DFT results

Task: estimate the r2SCAN+rVV10 result for the (11-20) surface plane of Al2SrSb2O7 (R32, no. 155).
Answer: ionization energy (IE) calculated with a semilocal XC functional 6.32 eV and electron affinity Eea calculated with a semilocal XC functional 2.68 eV

Task: estimate the r2SCAN+rVV10 result for the (100) surface of CsGdHgTe3 (Cmcm) (atoms: as cut, against: InP) (remark: a learned potential puts a cut that couldn't be used 0.06 J/m² lower).
Answer: ionization energy (IE) calculated with a semilocal XC functional 4.39 eV and electron affinity Eea calculated with a semilocal XC functional 3.05 eV